Crystal, Space group, Theory, Remark, E_form [eV/atom], expt.
Mg2ScNbO6, C2/m, PBEsol, -, -2.89, -
cesium tantalate, Cmmm, r²SCAN, -, -2.71, -
Cd1 Cs1 F6 Y1, P312, r2SCAN+D3(BJ)-ATM+SOC, -, -3.42, -
Al1 Cu1 I4, I-4, LDA, -, -0.84, -
Li1 Mg3 Sc8, Cm, r²SCAN, -, 0.01, -
As1 Ga1 Te2, R-3m, MS2, -, -0.07, -
Co4 Ni1 Pd1 Sc6, I4/mmm, r²SCAN, -, -0.47, -
In1 Pd2 W1, P4/mmm, PBEsol, -, -0.14, -
Ag1 Au1 Cd2 Ga2 Te6, P1, SOGGA, -, -0.20, -
Ta2VSi6, C222, PBEsol, -, -0.57, -
Mo3 Rh1, Fm-3m, r²SCAN, -, 0.22, -
indium monotelluride, Fmm2, r2SCAN+D4, doubtful: it includes the strain energy of another functional's geometry, -0.46, InTe (I4/mcm): formation enthalpy = -17.2 kcal/mol (298 K)